Computed values

| Crystal | Case | Functional | Interatomic distance r(Zn-O) for the bond to the departing group [Å] | Zn-F bond length (entering group) [Å] | Angle θ between the newly formed bond and the bond to the leaving group (LG) [°] |
|---|---|---|---|---|---|
| the first intermediate in the aqueous cleavage of the Zn-O bond of Zn(OH)(H2O)2-OZn(OH)(H2O)2 (a cluster model of an oxide of In, Ga, Zn or Sn, such as IGZO or ITO) by HF2⁻ | 3 further explicit waters, etchant at 1 mol/L, a path on which the metal first binds the new group; at this point: with the bond whole and a new group other than water on the metal | B3LYP-D4/C-PCM | 1.978 | 1.951 | 105 |